With a mean-field microkinetic model on rev-vdW-DF2 (worse than guessing on published processes), we obtain for thermal ALD of Rh on Rh(111) from Rh(MeCp)(chd), then N2O (doses: 10 Pa for 2 s then 100 Pa for 10 s, with 5 s purges, chd: 1,3-cyclohexadiene) (remark: this model missed its lab check; the model has no sink for the precursor's carbon, so any that stays limits growth; no sign that the precursor is stable; rests on which adsorbates are assumed to crowd each other; the precursor may go on decomposing, so the real window may end far lower; the film may be impure) an ALD window upper limit (scan range 50–400 °C) of 400 °C.

With a mean-field microkinetic model on rev-vdW-DF2 (worse than guessing on published processes), we obtain for thermal ALD of Cu on Cu(111) from Cu(hfac)(cod), then HI, then H2 (doses: 10 Pa for 2 s then 100 Pa for 10 s then 100 Pa for 10 s, with 5 s purges, cod: 1,5-cyclooctadiene, hfac: hexafluoroacetylacetonate) (remark: this model missed its lab check; the precursor already loosens a ligand as it lands; the model has no sink for the precursor's carbon, so any that stays limits growth; no sign that the precursor is stable; the precursor may go on decomposing, so the real window may end far lower; by-products leave only because the model's crowding weakens their binding; the window has gaps) an ALD window upper limit (scan range 50–400 °C) of 400 °C.

Calculations on thermal-mode ALD Pt on Pt(111) (precursor: Pt(CH3)2(CO)2, co-reactant: H2) (doses: 10 Pa for 2 s then 100 Pa for 10 s, with 5 s purges) with a mean-field microkinetic model on optB88-vdW//rev-vdW-DF2 (worse than guessing on published processes) (remark: this model missed its lab check; the model has no sink for the precursor's carbon, so any that stays limits growth; no sign that the precursor is stable; saturation is unsure, as dense layers rebuild the surface) yield an ALD window upper limit (scan range 50–400 °C) of 400 °C.

Calculations on thermal ALD of Ni on Ni(111) from Ni(tmeda)Cl2, then CH3CH2I, then H2 (doses: 10 Pa for 2 s then 100 Pa for 10 s then 100 Pa for 10 s, with 5 s purges, tmeda: tetramethylethylenediamine) with a mean-field microkinetic model on RPBE//rev-vdW-DF2 (worse than guessing on published processes) (remark: this model missed its lab check; the model has no sink for the precursor's carbon, so any that stays limits growth; no sign that the precursor is stable; the precursor may be bound too weakly, as this method favours another spin) yield an ALD window upper limit (scan range 50–400 °C) of 325 °C.

Calculations on thermal ALD of NiSi on Ni/Si-terminated NiSi(010) (axes b < a < c) from Ni(CO)4, then SiH3N(CH3)2 (doses: 10 Pa for 2 s then 100 Pa for 10 s, with 5 s purges) with a mean-field microkinetic model on optB88-vdW//rev-vdW-DF2 (worse than guessing on published processes) (remark: this model missed its lab check; growth from the precursor alone may be false; the model has no sink for the precursor's carbon, so any that stays limits growth; no sign that the precursor is stable; saturation is unsure, as dense layers rebuild the surface; a dose's limit may be the assumed depth at some temperatures) yield an ALD window upper limit (scan range 50–400 °C) of 50 °C.

With a mean-field microkinetic model on rev-vdW-DF2 (worse than guessing on published processes), we obtain for thermal ALD of iridium on Ir(211) from (1,5-cyclooctadiene)(cyclopentadienyl)iridium and O2 (doses: 10 Pa for 2 s then 100 Pa for 10 s, with 5 s purges, cod: 1,5-cyclooctadiene) (remark: this model missed its lab check; every site acts as a step edge in the model; the precursor already loosens a ligand as it lands; the model has no sink for the precursor's carbon, so any that stays limits growth; no sign that the precursor is stable; crowding rests on a rough rule; rests on which adsorbates are assumed to crowd each other; the precursor may go on decomposing, so the real window may end far lower; the film may be impure; near this end, the outcome rests on a by-product's vapour pressure, which is very unsure) an ALD window upper limit (scan range 50–400 °C) of 350 °C.

Calculations on Ru grown on Ru(10-15) by thermal Ru(EtBz)(CHD)/O3/H2 ALD (doses: 10 Pa for 2 s then 100 Pa for 10 s then 100 Pa for 10 s, with 5 s purges, PhEt: ethylbenzene, chd: 1,3-cyclohexadiene) with a mean-field microkinetic model on RPBE//rev-vdW-DF2 (worse than guessing on published processes) (remark: this model missed its lab check; every site acts as a step edge in the model; the precursor already loosens a ligand as it lands; the model has no sink for the precursor's carbon, so any that stays limits growth; no sign that the precursor is stable; the window has gaps; near this end, growth that counts as self-limited may still rise with the dose) yield an ALD window upper limit (scan range 50–400 °C) of 200 °C.